We ran optB86b-vdW on a 4 ML WSe2 film with layer sequence (AbA)(BcB)(CaC)(AcA) (sites lettered from the bottom, anions in capitals) (remark: not checked against measurements) and found that its vdW gap d_vdW between layers 1 and 2 from the bottom (atomic plane to atomic plane) is 3.198 angstrom, its vdW gap d_vdW between layers 2 and 3 from the bottom (atomic plane to atomic plane) is 3.198 angstrom and its vdW gap d_vdW between layers 3 and 4 from the bottom (atomic plane to atomic plane) is 3.189 angstrom.

When HfI4 on hydroxylated monoclinic ZrO2(-111) with 4.5 bridging OH per nm² (coverage 0.75 per nm², intact) is calculated with RPBE-D3//r²SCAN+rVV10 (remark: not checked against measurements; a bond of the surface opens), the adsorption energy, defined as E(adsorbate/surface) − E(surface) − E(free adsorbate) is -2.66 eV.

We ran RPBE//rev-vdW-DF2 on the reaction H2O* + O* → 2 OH* on Ir(111) (remark: the top lies below the separated reactants or products) and found that its ΔE‡ from the separately adsorbed reactants is 0.35 eV.

When the decomposition of CH3OH* to CH3O* + H* on the (0001) surface of ruthenium precovered with ethylbenzene at 1.3 molecules per square nanometer (1.59 nm² cell, PhEt: ethylbenzene) is calculated with harmonic transition-state theory on rev-vdW-DF2 (remark: this method missed its lab check on clean surfaces' barriers), the log10(k_f/s⁻¹) at 200 °C is 9.1, the log10(k_f/s⁻¹) at 300 °C is 9.7, the log10(k_f/s⁻¹) at 400 °C is 10.2 and the log10 of the backward rate constant in site⁻¹ s⁻¹ at 300 °C and unit coverages is 3.7.

We ran HSE06 on r²SCAN geometries on an In atom (neighbours O at 2.13, 2.15, 2.19 and 2.21 Å; nearest metal Zn at 3.01 Å; 1.92 Å from the defect) with the most spin in its sphere at an O vacancy (charge +1; the missing O was bonded to 1 In and 2 Zn; nearest metals Zn at 1.7 Å, In at 1.9 Å, Zn at 2.3 Å, In at 3.3 Å and Zn at 3.3 Å) in a-InGaZnO4 cooled at a rate of 270 × 10¹² K/s (remark: a learned potential made the glass; it may ionize in a larger cell; this form is never the stable one in HSE06) and found that its local s spin magnetization inside the PAW sphere is 0.149 electrons, its spin-up minus spin-down p occupancy of the atom's PAW sphere is 0.073 electrons and its net spin of d character in the atom's projector augmented-wave sphere is 0.009 electrons.

When an adlayer of CH3 on Al-terminated γ-TiAl(110) (1.37 nm² cell) is calculated with r²SCAN+rVV10//rev-vdW-DF2 (remark: not checked against measurements; the surface itself rearranges; at best metastable in rev-vdW-DF2; may be far too high, as forms that rebuild the surface were set aside; the slab's lower magnetic state isn't used), the mean adsorption energy (per adsorbate, negative for favorable adsorption) at a surface density of 12.4 nm⁻² is -1.59 eV.

We ran PBEsol ΔSCF on r²SCAN+rVV10 geometries on an O atom (in C4H10OSi; bonded to C and Si; accepting an H bond from O) of the adsorbed product of the step O-H* + O-Si(nPr)(OMe)2* → (O)2Si(nPr)(OMe)* + MeOH (earlier: Si(nPr)(OMe)3 binds at O-H and loses OMe as MeOH) on amorphous SiO2 with 4.1 OH per nm² (coverage 0.69 per nm²) (remark: its lab check passed, but had no case like this; one small patch, and a learned potential made the glass; the surface is metastable, as it has a lower form; the product may have lower forms) and found that its BE(O 1s) relative to E_vac of the surface prior to adsorption (single-line experimental calibration) is 538.53 eV and its O 1s chemical shift referenced to the substrate's own O 1s line is 0.37 eV.

When an adlayer of atomic N on Mo(111) (1.2 nm² cell) is calculated with rev-vdW-DF2 (remark: the surface itself rearranges; at best metastable in rev-vdW-DF2), the E_f per adsorbate at 18.3 nm⁻² (average, referenced to N2(g)) is -0.89 eV.

We ran r²SCAN on HSE06 geometries on Y substituting for Si (Y_{Si}) in beta-Si3N4 (charge -2, spin 1/2, about Cs symmetry, nucleus: N with 2 Si at 1.62 to 1.65 Å and 1 Y at 2.11 Å, 2.11 Å from the atom with the most spin, mean of 2 alike) (remark: this charge is never the stable one) and found that its net unpaired spin inside the atomic Voronoi polyhedron is 0.038 electrons.

When the aqueous cleavage of the Si-N bond of SiF-NH at a corner of the cage Si4(NH)6, whose other corners bear H (a cluster model of silicon nitride) by HF2⁻ (3 further explicit waters, etchant at 1 mol/L, associative path) is calculated with PBE0-D3(BJ)/SMD//B3LYP-D4 (remark: this method missed its lab check; ωB97M-V's Si-N barriers are far below those from measured etch rates), the largest free energy barrier at 25 °C measured from the reactants or any preceding minimum is 39.9 kJ/mol and the log10 of the Eyring rate constant per bond (s⁻¹) at 25 °C and 1 M etchant is 5.8.

We ran HSE06 on r²SCAN geometries on an In atom (neighbours O at 2.03, 2.16, 2.18 and 2.27 Å; nearest metal Zn at 2.80 Å; 1.98 Å from the defect) with the most spin in its sphere at an O vacancy (charge +1; the missing O was bonded to 1 In and 2 Zn; nearest metals Zn at 1.5 Å, In at 2.0 Å, Zn at 2.6 Å, Zn at 3.3 Å and Zn at 3.4 Å) in amorphous In-Ga-Zn oxide (In:Ga:Zn = 2:1:3) (remark: a learned potential made the glass; it may ionize in a larger cell; this form is never the stable one in HSE06) and found that its local s spin magnetization inside the PAW sphere is 0.082 electrons, its spin-up minus spin-down p occupancy of the atom's PAW sphere is 0.050 electrons and its net spin of d character in the atom's projector augmented-wave sphere is 0.017 electrons.

We ran r²SCAN-D4//ωB97X-D3(BJ) on electron-impact ion-pair formation from gas-phase OsF2 giving OsF⁺ and F⁻ (remark: not checked against measurements) and found that its thermodynamic threshold (T = 0 K) is 10.94 eV.

When the reaction H(surface) + HCl(g) → Cl(surface) + H2(g) on Si0.5Ge0.5(100)(2×1) with one H per dimer atom, after H-to-Cl exchange of 3.3 H/nm² (1.23 nm² cell) is calculated with HSE06//r²SCAN+rVV10 (remark: r2SCAN+rVV10 missed its lab check on metals; one random arrangement of the alloy), the mean reaction energy between zero coverage and this coverage is -0.66 eV and the mean reaction energy between 1.6 nm⁻² and this coverage is -0.64 eV.

We ran B2GP-PLYP-D3(BJ)//ωB97X-D3(BJ) on the RhH(PF3)⁺ + PF3⁻ channel in the electron-impact ion-pair dissociation of gas-phase RhH(PF3)2 (remark: not checked against measurements) and found that its thermodynamic threshold (T = 0 K) is 10.08 eV.

We ran DFT-r2SCAN on substitutional Mn (Mn_{Ti}) in α-Ti (No. 194) (remark: the same calculation in PBEsol missed its lab check) and found that its algebraically smallest eigenvalue of P_ij, the elastic dipole tensor (positive if the crystal expands) is -2.0 eV, its second-largest principal component of the elastic dipole tensor (positive if the defect expands the lattice) is -2.0 eV and its P_1 (elastic dipole principal values ordered P_1 ≥ P_2 ≥ P_3, positive for dilatation of the crystal) is -1.5 eV.

When Lu_Ga at the 180° (10-10) domain wall in wurtzite GaN (the zigzag inversion boundary IDB*, charge 0, one defect per 99 Å² of wall) is calculated with HSE06 on r²SCAN+rVV10 geometries (remark: not checked against measurements), the E_bind (defect–wall, positive when attractive) is 0.096 eV and the absolute energy difference between the two domains is 0.000 eV.

We ran B2GP-PLYP-D3(BJ)//ωB97X-D3(BJ) on the C2HF⁺ + H + 2e⁻ channel in electron ionization of gas-phase CHF=CH (parent molecule: 2-fluorovinyl radical) (remark: not checked against measurements) and found that its thermodynamic threshold (T = 0 K) is 13.08 eV.

When a surface W atom (bonded to 10 W, and to 2 O of the adsorbate; 0.1 Å above the adsorbate-free surface's top heavy atom) beside reacted H2O2 (split into 2 × OH (on W)) on pristine tungsten (110) substrate (coverage 0.88 per nm²) is calculated with r²SCAN+rVV10 (remark: other products may be lower), the W-W bond length (min) is 2.70 angstrom, the maximum W–W bond length is 3.22 angstrom and the d(W–O_ads) is 2.25 angstrom.

We ran r²SCAN-D4//ωB97X-D3(BJ) on the gas-phase ion-pair formation e⁻ + BMe(OiPr) → B(OiPr)⁺ + CH3⁻ + e⁻ (remark: not checked against measurements) and found that its thermodynamic threshold (T = 0 K) is 10.91 eV.

We ran PBEsol ΔSCF on HSE06 geometries on an O atom (bonded to 1 Si at 1.64 Å and 1 As at 1.80 Å with an angle of 134°; bonded to the added As; 1.9 Å into the amorphous SiO2 from the interface) at a Si dangling bond (backed by three O) with As in place of the Si (charge 0; 3.0 Å into the amorphous SiO2 from the interface) in a stack of SiO2/Si(001) stack (remark: atoms' shifts narrowly missed their lab check; one small model of the interface) and found that its O 1s binding energy shift relative to the average inside the defect-free amorphous SiO2 is -1.14 eV, its initial-state term of the O 1s XPS chemical shift, measured from the mean peak position within the amorphous SiO2 layer of the model without the defect is 0.02 eV and its core-hole relaxation contribution to the O 1s chemical shift vs. the defect-free a-SiO2 interior average is -1.16 eV.

We ran DFT-r2SCAN on an interstitial P atom (P_{i}) in zinc-blende GaAs (No. 216) (charge +1) and found that its nearest-neighbor P–Ga distance is 2.24 angstrom, its bond-stretching force constant k between P and its nearest Ga neighbor is 12.2 eV/Å², its P–As distance to the 2 nearest As neighbors is 2.32 angstrom, its P–As bond-stretching force constant (2 nearest As neighbours) is 7.5 eV/Å², its interatomic distance r(P–Ga) to the 2nd through 3rd closest Ga atoms is 3.01 angstrom and its radial force constant k_r between P and each of the 2nd to 3rd closest neighbouring Ga atoms is 1.0 eV/Å².

When the conversion of HF and Ge(SiH3)3(OSiH3) to GeF(SiH3)2(OSiH3) and SiH4 in an aqueous medium (undissociated molecules at 1 mol/L in pure water, no explicit solvent) is calculated with ωB97M-V/C-PCM//B3LYP-D4 (remark: checked against only a few measurements), the Gibbs free energy change for the reaction at 25 °C is -54.7 kJ/mol.

We ran B2GP-PLYP-D3(BJ)//ωB97X-D3(BJ) on the gas-phase ion-pair formation e⁻ + AuMe(NH3) → Au(NH3)⁺ + CH3⁻ + e⁻ (remark: not checked against measurements) and found that its thermodynamic threshold (T = 0 K) is 10.20 eV.

We ran HSE06-D3(BJ)//r²SCAN+rVV10 on the etch step (*Si)SiF3 + HF(g) → *SiH + SiF4(g) (HF breaking the last Si-Si back bond; once the site has reacted with 2 HF) on Si(110), with one H on each top Si atom (1.25 nm² cell) (remark: r2SCAN+rVV10 missed its lab check on barriers; may include the relief of strain in an etched pit) and found that its energy barrier for the back reaction from the adsorbed product complex is 4.19 eV.

We ran r²SCAN-D4//ωB97X-D3(BJ) on gaseous NiO(OH) (name: hydroxooxonickel) (remark: the doublet is spin-contaminated, so the true gap may differ much) and found that its ΔE_elec (doublet − quartet) is 0.39 eV.

When Be substituting for Hf (Be_{Hf}) in monoclinic HfO2 (charge -2, C1 symmetry) is calculated with PBEsol at r²SCAN's lattice, the average Be–O bond length over 3 bonds to the defect Be is 1.561 angstrom.

When t-phase (P42/nmc) Hf0.5Zr0.5O2 with La and Al dopants on 3.12% and 3.12% of the cation sites and compensating vacancies on 1.56% of the O sublattice (stress-free, one quasi-random Hf15Zr15LaAlO63 cell) is calculated with HSE06 on r²SCAN+rVV10 geometries (remark: not checked against measurements; the tetragonal cell is distorted, and is tetragonal only on average), the top of the occupied states relative to that of the polar Pca2_1 phase, anion-aligned is -0.06 eV and the conduction-band-minimum shift from the polar Pca21 phase's value, anion-aligned is 0.54 eV.

We ran DFT-r2SCAN on V_O near the SiO2/GaN interface on the polar faces of GaN (0.7 Å into the amorphous SiO2 from interface 1, the Ga face, (0001), of GaN against SiO2, at a site bonded to 2 Ga + 1 Si) (remark: one site in one model; one charge is only metastable; includes a wider rearrangement of the stack; the same calculation in HSE06 missed its lab check) and found that its Fermi level position above the GaN VBM where the stable charge state changes between -1 and -2 is 3.31 eV.

We ran ωB97M-V//ωB97X-D3(BJ) on the gas-phase dissociation SiMe2(SH)⁻ → SiMe2⁻ + SH (remark: not checked against measurements) and found that its E_diss at 0 K is 3.90 eV.

When an O atom (neighbours Zn at 1.88 Å (which has 4 O), Zn at 1.93 Å (4 O), In at 2.07 Å (5 O); 3.32 Å from the defect) at an O vacancy (charge 0; the missing O was bonded to 3 In; nearest metals In at 1.8 Å, In at 1.9 Å, In at 2.3 Å, Zn at 3.1 Å and Zn at 3.2 Å) in amorphous InZnO_x (In/Zn = 1/5) is calculated with r²SCAN ΔSCF (remark: not checked against measurements; a learned potential made the glass), the O 1s XPS binding energy shift vs. the mean over O atoms in the defect-free film is -0.56 eV.

When CH3F* → CH3* + F* on the N-terminated ε-TaN(10-11) surface is calculated with harmonic transition-state theory on r²SCAN+rVV10//rev-vdW-DF2 (remark: the same calculation in rev-vdW-DF2 missed its lab check on barriers; a structure isn't fully relaxed), the log10(k_f/s⁻¹) at 200 °C is 10.3, the log10(k_f/s⁻¹) at 300 °C is 10.9, the log10(k_f/s⁻¹) at 400 °C is 11.3, the log10 of the backward rate constant in site⁻¹ s⁻¹ at 300 °C and unit coverages is -17.6 and the base-10 logarithm of the reactive sticking coefficient at 300 °C is 0.0.

When the initial uptake of (1-ethyl-1,4-cyclohexadiene)(ethylbenzene)ruthenium after the inhibitor butanal (100 Pa; a full layer wherever it stays) on bare TiN(100) vs. amorphous SiO2 (4.1 OH nm⁻²) (precursor at 10 Pa) is calculated with transition-state theory on optB88-vdW//r²SCAN+rVV10 (no better than guessing on published processes) (remark: r2SCAN+rVV10 missed its lab check on sticking probabilities; first steps on ideal surfaces, not a film's selectivity; one patch of a glass that a learned potential made; the limits are for a further step that takes 1 s or no time; the reference surface relaxed to a lower form; the slab has a lower form; this approach missed its lab check on selectivity; uptake on SiO2 is rough; uptake on TiN(100) may be too low), the lower limit of lg(r_TiN(100)/r_SiO2) at 250 °C is -47.1, the lower limit of lg(r_TiN(100)/r_SiO2) at 350 °C is -40.4, the upper limit of lg(R_TiN(100)/R_SiO2) at T = 250 °C is -42.6 and the upper limit of lg(R_TiN(100)/R_SiO2) at T = 350 °C is -34.5.